Computed values

* Cl on O's site in amorphous InGaZnO4, at an O site originally bonded to Ga at 1.82 Å, Zn at 2.01 Å, In at 2.11 Å: DD-PBE0 (remark: a learned potential made the glass; not checked against measurements; one site in one model; the ion has left its site, so it's more like an interstitial near a neutral vacancy) transition level below conduction band (+1/-1) -0.12 eV